Ag3SbI2Cl6 [C2/m], 121Sb Mössbauer spectrum by r2SCAN+rVV10 => Sb isomer shift δ (vs. InSb) 2.19 mm/s, e²qQ for Sb -0.48 mm/s, principal component of the electric field gradient at the antimony site 1.08 ×10²¹ V/m², EFG asymmetry parameter η at the Sb site 0.46